Calculations on interstitially dissolved B at the (101) twin boundary in NiSi of MnP type (lowest-energy interstitial site, one solute atom per 1.01 nm²) with DFT-r2SCAN (remark: not checked against measurements) yield an interstitial segregation energy with respect to bulk NiSi (negative if segregation is exothermic) of -2.14 eV.